We ran RPBE//rev-vdW-DF2 on the reaction chd* → cyclo[CH2CHCHCHCHCH]* + H* on Ru(0001) precovered with 1.3 cod per nm² (1.59 nm² cell, chd: 1,3-cyclohexadiene, cod: 1,5-cyclooctadiene) (remark: the clean surface's cell may differ in width) and found that its ETS(covered) − ETS(clean), both relative to the gas phase is 0.47 eV.

When the reaction MoOCl4* + Al* → MoOCl3* + AlCl* on Mo(321) precovered with 5.4 Al per nm² (1.11 nm² cell) is calculated with optB88-vdW//rev-vdW-DF2 (remark: the same calculation in rev-vdW-DF2 missed its lab check on clean surfaces' barriers; the clean surface's value is doubtful; only an estimate, as no saddle converged), the ETS(covered) − ETS(clean), both relative to the gas phase is 2.45 eV.

We ran rev-vdW-DF2 on Ir(CH2CHCH2)3* dissociation into Ir(CH2CHCH2)2* and CH2CHCH2* on Ir(111) with 3.7 preadsorbed CH3C per nm² (1.61 nm² cell) (remark: this method missed its lab check on clean surfaces' barriers; it binds differently on the clean surface; the clean surface's cell may differ in width; the clean surface's value is doubtful) and found that its ETS(covered) − ETS(clean), both relative to the gas phase is 1.56 eV.

When dissociation of adsorbed NbI5 into NbI4* and I* on Si-terminated NbSi2(10-12) bearing 6.5 CH3 per nm² (1.53 nm² cell) is calculated with RPBE//rev-vdW-DF2 (remark: the barrier may be far too high, as the path may not begin at the reactant's lowest pose; the surface itself rearranges; the layer rearranges into a higher form than its reference, and a lower one may exist; may include a further rebuilding of the surface; it binds differently on the clean surface), the ETS(covered) − ETS(clean), both relative to the gas phase is 5.48 eV.

We ran RPBE//rev-vdW-DF2 on the reaction Ni(EtCp)2* → Ni(EtCp)* + (EtCp)* on Ni/Si-terminated NiSi(111) precovered with 1.3 (EtCp) per nm² (1.54 nm² cell) (remark: DFT didn't follow the whole path; the clean surface's cell may differ in width; the clean surface's value is doubtful) and found that its ETS(covered) − ETS(clean), both relative to the gas phase is 0.58 eV.

We ran r2SCAN+rVV10//rev-vdW-DF2 on SiHCl3(ads) → SiCl3(ads) + H(ads) on Mo3Si(110) (Si termination, F precoverage 14.8 nm⁻²) (1.35 nm² cell) (remark: the same calculation in rev-vdW-DF2 missed its lab check on clean surfaces' barriers; the layer has a lower arrangement that the search missed; the surface itself rearranges; counts from the reactant's rearranged layer; the top may be too high, as its layer is in a higher form than the reactant's; may include a further rebuilding of the surface; the barrier may be too low, as DFT didn't follow the whole path; it binds differently on the clean surface; the clean surface's value is doubtful) and found that its ETS(covered) − ETS(clean), both relative to the gas phase is 1.38 eV.

When the reaction Rh(CH2CHCHCH2)(Cp)* → Rh(CH2CHCCH2)(Cp)* + H* on Rh(111) precovered with 10.2 O per nm² (1.57 nm² cell) is calculated with optB88-vdW//rev-vdW-DF2 (remark: the same calculation in rev-vdW-DF2 missed its lab check on clean surfaces' barriers; it binds differently on the clean surface), the ETS(covered) − ETS(clean), both relative to the gas phase is 1.57 eV.

When the decomposition of adsorbed Al(CH3)2Cl to adsorbed Al(CH3)Cl and CH3 over Al/Ir-terminated IrAl(110) with 15.6 preadsorbed iridium atoms per square nanometer (1.02 nm² cell) is calculated with optB88-vdW//rev-vdW-DF2 (remark: the same calculation in rev-vdW-DF2 missed its lab check on clean surfaces' barriers; the clean surface's value is doubtful; further bonds break past the saddle), the ETS(covered) − ETS(clean), both relative to the gas phase is -0.56 eV.